{"formula": "Li3(OH)2I", "sg": "Cmcm", "xc": "r2SCAN+D4", "theoretical density [g/cc]": 2.37}
{"formula": "SrRh2Ga2", "sg": "Fddd", "xc": "r²SCAN", "width of the hyperbolic energy window [eV]": 0.00, "C*ab": 2, "CIE 1976 lightness (L*)": 77, "red–green coordinate a*": 0.00, "b* (yellowness/blueness)": 2, "flat-surface solar absorptance [%]": 46}
{"formula": "SrPb2I6", "sg": "P-31m", "xc": "r2SCAN+rVV10", "remark": "without LO-TO splitting", "top zone-centre optical mode [cm^-1]": 131}
{"formula": "Na3MoN3", "sg": "Cc", "xc": "r²SCAN", "theoretical density [g/cc]": 3.26, "energy relative to competing phases [meV atom⁻¹]": -57, "cohesive energy [eV atom⁻¹]": 3.86}
{"formula": "BaGe3Se6", "sg": "P1", "xc": "HSE06", "computed direct band gap [eV]": 2.20}
{"formula": "Cd5Se4I2", "sg": "P-3m1", "xc": "optB86b-vdW", "magnetic moment per atom [μB/atom]": 0.00}
{"formula": "HfTe2Se", "sg": "P2_1/m", "xc": "r2SCAN+rVV10", "magnetic moment per atom [μB/atom]": 0.00}
{"formula": "BaPdSn3", "sg": "I4mm", "xc": "r2SCAN with spin-orbit coupling", "average spin splitting at the Fermi level (r2SCAN) [meV]": 59}
{"formula": "Ca4Rh6TlP6", "sg": "Im-3m", "xc": "a learned potential, Reuss's bound at 300 K, on a structure that the potential relaxed and DFT didn't", "bulk modulus in the Reuss approximation at room temperature computed with a machine-learned force field [GPa]": 88.3}
{"formula": "PbCO3", "sg": "R3m", "xc": "r2SCAN+rVV10", "magnetic moment per atom [μB/atom]": 0.00}
{"formula": "Ba2CaNbO5(OH)", "sg": "Cm", "xc": "an optimally tuned hybrid (PBE-based)", "optimally tuned short-range exact-exchange fraction [%]": 22.8, "spread Ω of the Wannier function used in the optimal tuning [Å²]": 1.46}
{"formula": "NaBeP", "sg": "P6_3/mmc", "xc": "r2SCAN+rVV10", "computed direct band gap [eV]": 2.36}
{"formula": "r-BN", "sg": "R3m", "xc": "r²SCAN", "theoretical density [g/cc]": 2.22, "energy relative to competing phases [meV atom⁻¹]": -1241, "cohesive energy [eV atom⁻¹]": 6.87, "lab value": "density 2.25 g/cm³ (rhombohedral); BN (phase not stated): cohesive energy 308.48 kcal/mol (single crystal, atomization enthalpy at 298.15 K)"}
{"formula": "Hf2S", "sg": "P6_3/mmc", "xc": "r²SCAN", "magnetic moment per atom [μB/atom]": 0.00}
{"formula": "CdGeP2S6", "sg": "R3", "xc": "r2SCAN, of the electrons alone, at long wavelengths", "n_max − n_min": 0.118, "refraction index": 2.615}
{"formula": "rhombohedral GeTe", "xc": "optB86b-vdW", "theoretical density [g/cc]": 6.07, "energy relative to competing phases [meV atom⁻¹]": -56, "lab value": "density 6.14 g/cm³"}